Computed values

[RPBE] Si at the Σ5 (210)[001] symmetric tilt grain boundary in fcc Ir, one solute atom per 0.83 nm² (remark: the same calculation in r2SCAN missed its lab check): solute segregation energy to the lowest-energy site from a substitutional site in bulk Ir (negative if bound) = -1.21 eV
[r2SCAN meta-GGA] Th at the coincidence interface of Ir(111) with β-Si3N4(0001), one solute atom per 1.60 nm², matched at 25:3 surface cells, rotated by 30°, Si3N4 strained by 3.2% and 3.2% (remark: not checked against measurements; an idealized interface, with no sites tried inside the Si3N4): solute segregation energy to the lowest-energy site from a substitutional site in bulk Ir (negative if bound) = -5.85 eV